| Compound | Theory | Remark | Substitutional Ar energy relative to the most stable Ar site there [eV] | Relative stability of the Ar_Rh–V_Rh pair (energy above the most stable Ar state there) [eV] | ΔE of the Ar interstitial or interstitialcy vs. the most stable Ar configuration there [eV] |
|---|---|---|---|---|---|
| Ar grain-boundary diffusion in fcc Rh along the Σ5 (210)[001] symmetric tilt boundary | GGA-PBEsol | the same calculation in r2SCAN missed its lab check | 0.31 | 0.00 | 1.43 |